Task: estimate the rev-vdW-DF2 result for the band of the symmetric Mo-Cl stretch of Cl bonded to Mo (mixed with the Mo-S stretch of SH bonded to Mo; one mode per cell) at the reacting site after the step O-MoCl4* + H2S → O-MoCl3(SH)* + HCl (earlier: MoCl5 binds at O-H and loses Cl as HCl) on α-cristobalite SiO2(101) surface with 4.9 single silanol groups per nm² (in-plane cell area of 1.6 nm²) (remark: the product may have lower forms).
Answer: mean length of the stretching bonds 2.272 Å